With B3LYP-D4/C-PCM, we obtain for F⁻-induced Hf–O bond scission in the HfO2 model cluster Hf(OH)3-OHf(OH)3 in water (2 further explicit waters, etchant at 1 mol/L, a path on which the metal first binds the new group) (remark: this method missed its lab check; the metal has fewer neighbors than in many solids, so may react far more easily than its film; the metal may hold too few waters; ωB97M-V's barriers on metals are below measured ones; forms with a further bridge, which can be much lower, were left out) a Gibbs free energy at 25 °C of the upper point relative to the lower point (points taken from the ωB97M-V barrier) of 46.0 kJ/mol. Calculations on the OH⁻ + N(CH3)4⁺ cleavage of Si(OH)3-H at its Si-H bond in water (3 further explicit waters, etchant at 1 mol/L, its parts already together, associative path) with B3LYP-D4/C-PCM (remark: this method missed its lab check; B3LYP-D4 and ωB97M-V disagree, so the saddle may be misplaced) yield a Gibbs free energy at 25 °C of the upper point relative to the lower point (points taken from the ωB97M-V barrier) of 82.6 kJ/mol. With B3LYP-D4/C-PCM, we obtain for the aqueous cleavage of the Al-As bond of Al(OH)2(H2O)-AsH2 (a cluster model of AlAs) by acid hydrolysis with H3O⁺ (3 further explicit waters, etchant at 1 mol/L, hydrolysis) (remark: this method missed its lab check; the metal has fewer neighbors than in many solids, so may react far more easily than its film; the metal may hold too few waters; ωB97M-V's barriers on metals are below measured ones) a Gibbs free energy at 25 °C of the upper point relative to the lower point (points taken from the ωB97M-V barrier) of 71.4 kJ/mol. Calculations on the NH3-promoted aqueous hydrolysis of the Si-Si bond of SiH(SiH3)F-SiH3 (Si cluster model) (3 further explicit waters, etchant at 1 mol/L, associative path) with B3LYP-D4/C-PCM (remark: this method missed its lab check) yield a Gibbs free energy at 25 °C of the upper point relative to the lower point (points taken from the ωB97M-V barrier) of 61.1 kJ/mol.